Calculated properties

formula; space group; system; theory; remark; result
Bi-for-Zr substitution in amorphous Ru50Zr50; -; mean of the per-site values; PBEsol on r²SCAN geometries; "not checked against measurements; a learned potential made the glass; only 1 site gave a value"; formation energy of the substitutional atom, bulk Bi and Zr references 1.33 eV
ferroelectric LiNbO3; R3c; Bi on Nb's site; r²SCAN with HSE06 band edges; a further charge may be stable; "maximum stable charge state 0.00 e; lowest value of q among the stable charge states -2 e"
ScAl; Pm-3m; beryllium-for-aluminum substitution; r2SCAN; not checked against measurements; dissolution energy of Be with elemental bulk Be and Al as reference states 0.75 eV
Ti diffusion along the (11-24)[1-100] symmetric tilt grain boundary in hcp Ru; -; -; PBEsol; the same calculation in r2SCAN missed its lab check; "activation energy for diffusion along [1-100] (including any defect formation energy) 3.04 eV; activation energy for diffusion along [22-4-3] (including any defect formation energy) 2.82 eV; activation energy in the easiest direction minus the bulk value -2.50 eV; Q_gb − Q_v + E_seg (minimum over directions, E_seg < 0 for segregation) -2.93 eV"
free-standing HfO2 slab (parent phase: polar orthorhombic Pca21, orientation: (111), cation layers: 8); -; polarization along c, fluorine substituted for oxygen 2:1 on both surfaces, 4 O replaced per surface per 45 Å² cell; one-shot HSE06 on r²SCAN+rVV10 orbitals and geometries; "not checked against measurements; includes the effect of the field from its faces' net charge"; "slab excess energy over the bulk crystal and isolated HF and H2O at 0 K, divided by the combined area of both faces -0.878 J/m^2; E_rel w.r.t. bulk monoclinic P21/c, HF(g) and H2O(g) at 0 K -81.9 meV per cation"
C on Ga's site with added H near the interface of Al2O3 on GaN(0001); -; 1.3 Å into the GaN from interface 1, the Ga face, (0001), of GaN against Al2O3; HSE06; "one site in one model; a metastable level; the passivant doesn't stay bonded at the defect; this method missed its lab check"; defect transition level (+1/0) above E_V of GaN 1.18 eV
CH3 adsorbed on (112)-oriented, Si-terminated tetragonal WSi2 after prior adsorption of 8.0 Cl atoms/nm²; -; A = 1.24 nm²; rev-vdW-DF2; "the surface itself rearranges; the layer rearranges into a lower form than its reference; the layer has a lower arrangement that the search missed; may include a further rebuilding of the surface"; "shortest C–Si bond length between adsorbate and surface 1.88 Å; C–H bond length in the adsorbate 1.10 Å"
α-cristobalite SiO2(101) with 4.9 NH2 per nm²; -; etch step (*O)3Si(NH2) + HF(g) → (*O)2SiF(NH2) + *OH (HF breaking the Si-O back bond), in-plane cell area of 1.63 nm²; r²SCAN+rVV10; the surface is metastable, as it has a lower form; "slab valence band maximum (VBM) including surface states, relative to vacuum, before reaction -5.93 eV; energy of the lowest unoccupied state of the initial slab, referenced to vacuum -0.49 eV; shift in the cell's outward dipole moment in the adsorbed-product state, referenced to the surface before the step -0.05 e Å"
the reaction CH3CCH* → CH3CC* + H* on Al/Ni-terminated NiAl(110) precovered with 5.3 Al(CH3) per nm²; -; 0.94 nm² cell; harmonic transition-state theory on r²SCAN+rVV10//rev-vdW-DF2; "the same calculation in rev-vdW-DF2 missed its lab check on clean surfaces' barriers; the layer rearranges into a higher form than its reference, and a lower one may exist; any barrier to entering the layer is left out"; log10 of the reactive uptake coefficient at 300 °C, excluding site blocking by the layer -0.1
otherwise H-saturated Si(110) surface; -; band of the symmetric Si-H stretch of SiH3 bonded to Si (one mode per cell) at the reacting site after the step Si2H6(g) → SiH3* + SiH3* (at two bonded surface atoms (bare Si and bare Ge)), simulation cell of 1.3 nm²; rev-vdW-DF2; the product may have lower forms; avg. bond length (stretching bonds) 1.499 Å
zinc-blende SiC; -; boron–carbon defect pair (B_Si–C_Si), 3C, q = 0, S = 1/2, approx. Cs point group; r²SCAN on HSE06 geometries; -; "total spin population on the B atoms 0.02 electrons; total spin population on the C atoms 0.93 electrons; total spin population on the Si atoms 0.05 electrons"
pristine Mo(110); -; band of the antisymmetric deformation of CH3 bonded to three Mo (2 modes per cell) at the reacting site before the step Me* + H* → CH4 (earlier: CH4 dissociates at a bond to H), simulation cell of 1.1 nm²; r²SCAN+rVV10; such values missed their lab check in r2SCAN+rVV10; "position of the band's lowest-lying mode in the harmonic approximation 1305 1/cm; highest harmonic frequency in the band 1340 1/cm"
vitreous LaAlO3; -; reaction La-O + H2 → La-H + H-O of one molecule with one La-O bond, one scissile bond of 2.4 Å picked for a low-energy TS, attacked La centre bearing 7 O, departing O bearing 1 Al and 2 La at 102° and 125° to the scissile bond; transition-state theory on r²SCAN+rVV10; "not checked against measurements; a learned potential made the glass; may be several orders of magnitude too high; the search is unsure in glasses with a metal; rough, as the saddle's unstable mode wasn't resolved; no tunnelling or back reaction"; "base-10 logarithm of the unimolecular rate constant in s⁻¹ for reaction of the pre-reactive complex at 25 °C 11.3; decadic logarithm of the rate in s⁻¹, normalised per bond, with the dissolved molecules in equilibrium with 1 bar of gas at 25 °C -1.5"
the aqueous cleavage of the Cd-Te bond of Cd(OH)(H2O)2-TeH (a cluster model of CdTe) by OH⁻; -; 3 further explicit waters, etchant at 1 mol/L, hydrolysis; ωB97M-V/SMD//B3LYP-D4; "this method missed its lab check; a structure keeps a stray imaginary mode; includes the metal's uptake of water; the metal may hold too few waters"; "Gibbs energy change ΔG for forming the prereaction complex from the separated reactants at 25 °C -17.4 kJ mol⁻¹; ΔG_TS relative to the free reactants for Cd–Te bond scission at 25 °C 38.6 kJ mol⁻¹; ΔG(separated reactants → product complex) at 25 °C 33.0 kJ mol⁻¹"
near-interfacial oxygen vacancy in the HfO2/GaAs(110) system; -; 4.2 Å into the amorphous HfO2 from interface 1, the upper (110) face of GaAs against HfO2, at a site bonded to 4 Hf, Fermi level at the VBM of GaAs, against O2 molecules; HSE06; "one site in one model; not checked against measurements"; formation energy of the -2 charge state 9.45 eV
cubic In2O3; -; molybdenum–oxygen defect pair (Mo_In–O_i), most stable geometry for each charge state; HSE06; not checked against measurements; "formation energy change ΔE_form at the VBM for defect charge +3 and a -1.5% hydrostatic change in cell volume 110 meV; formation energy change ΔE_form at the VBM for defect charge +3 and a +1.5% hydrostatic change in cell volume -112 meV; E_f(ε) − E_f(0) for charge state q = +3 with E_F at the VBM, biaxial strain ε = -2% in the (001) plane, most favorable orientation 174 meV; E_f(ε) − E_f(0) for charge state q = +3 with E_F at the VBM, biaxial strain ε = +2% in the (001) plane, most favorable orientation -130 meV; formation energy at -1% strain under [110] uniaxial stress relative to the unstrained crystal, charge state +3, energetically most favourable orientation, Fermi level at the valence band maximum 14 meV; formation energy at +1% strain under [110] uniaxial stress relative to the unstrained crystal, charge state +3, energetically most favourable orientation, Fermi level at the valence band maximum -54 meV"